{"compound": "Ti2Pd3", "space_group": "C2/m, monoclinic", "method": "PBEsol", "remark": "without LO-TO splitting", "highest Γ-point phonon frequency [1/cm]": 255}
{"compound": "Lu2CN2O2", "space_group": "P63/mmc, hexagonal", "system": "on the lattice of Y2CN2O2", "method": "DD-RSH-CAM", "calculated lowest direct band-gap energy E_dir [eV]": 6.140}
{"compound": "Al2S2Se", "space_group": "I41md, tetragonal", "method": "r²SCAN", "cell parameter a [Å]": 6.863, "length of lattice vector c [Å]": 10.43, "calculated density [g cm⁻³]": 2.664, "average nearest-neighbor distance ⟨d_NN⟩ [Å]": 2.287, "mean bond length at the Se site for 2-fold coordination [Å]": 2.337}
{"compound": "CaCdZnTe2Se", "space_group": "C2", "method": "PET-OMat-S+D3(BJ) (machine-learned potential)", "remark": "without LO-TO splitting", "highest Γ-point phonon frequency [1/cm]": 239}